DFT results

crystal & space group & system & method & result \\
\hline
monoclinic Rb$_{2}$Fe$_{3}$ZrF$_{12}$ & C2/m & - & r²SCAN & largest local magnetic moment (spin contribution) 3.700 μB \\
monoclinic ordered Ge$_{0.75}$Si$_{1.25}$C & Pm & +2.4% (100) biaxial strain, out-of-plane dimension fixed & r²SCAN & computed band gap E$_{g}$ 0.00 eV \\
cubic TiBiO$_{3}$ & Pm$\bar{3}$m & - & GGA-PBE & cell volume per atom 12.5 Å^3/atom \\
YInF6 & P4/mmm & - & GGA-PBEsol & lowest optical phonon frequency at Γ (imaginary shown as negative) 35.95 1/cm; average high-frequency dielectric constant 2.081; zero-frequency electronic refractive index (directional average) 1.443; birefringence (n$_{e}$ − n$_{o}$) -0.006 \\